First-principles data

Calculations on Co impurity in ZrN [Fm3̄m] (Δμi ≤ 0 and vacancy E_f ≥ 0 as the only bounds on the rich limits, no limits from other compounds) with optB86b-vdW on r²SCAN geometries (remark: the same calculation in r2SCAN missed its lab check) yield an activation energy for Zr-vacancy-mediated diffusion at equilibrium under Zr-rich conditions, referenced to the most stable site of 7.61 eV, an activation energy for N-vacancy-mediated diffusion at equilibrium under Zr-rich conditions, referenced to the most stable site of 2.93 eV, an activation energy for Zr-vacancy-mediated diffusion at equilibrium under N-rich conditions, referenced to the most stable site of 2.58 eV and an activation energy for N-vacancy-mediated diffusion at equilibrium under N-rich conditions, referenced to the most stable site of 9.18 eV.